Mn3P2 (R32) by r2SCAN meta-GGA -> modulus of rigidity (G) 27 GPa, modulus of elasticity 70 GPa